First-principles data

| Compound | Space group | System | Functional | Result |
|---|---|---|---|---|
| Ge$_2$SeTe | P4/mmm | at 1 GPa | PET-MAD-S 1.6 (machine-learned potential) | volume 24.2 Å³/atom |
| TaCoTi | P3m1 | - | EAM (force field) | volume 15.6 Å³/atom |
| HfNiGe$_2$ | Pmc2$_1$ | +0.5% biaxial strain in the (001) plane | PBE | longest distance from Ni to its first shell of neighbours 2.555 Å; strain normal to the (001) plane -0.504 % |
| L12 AuAg3 | Pm-3m | - | WC | density of states within about 0.2 eV of the Fermi level 0.263 states/eV per atom |
| Ru$_3$PtNi$_3$Ge$_4$ | P3m1 | - | PBEsol | energy of formation -0.19 eV/atom |
| Nb$_4$VSi | P4/mcc | - | MACE-MPA-0 (machine-learned potential) | lowest optical phonon at the zone centre (negative if imaginary) 20.85 cm⁻¹ |
| zinc telluride | F$\bar{4}$3m | -1% biaxial strain in the (001) plane | Stillinger-Weber (force field) | energy relative to the unstrained cell 1.222 meV/atom; mean in-plane stress, positive in tension -0.694 GPa |
| Ga$_3$AsSb$_2$ | P3m1 | +2% biaxial strain in the (0001) plane | CHGNet 0.3.0 (machine-learned potential) | energy relative to the unstrained cell 3.015 meV/atom; mean in-plane stress, positive in tension 0.838 GPa |